Calculated properties

1. Fr2NaLiSe2 (space group P-4m2), +3% uniaxial strain along [100], other dimensions held: PBEsol 50th-percentile optical transition energy 5.106 eV, energy relative to the unstrained structure 2.801 meV/atom, applied uniaxial stress (σ > 0 for tension) 0.963 GPa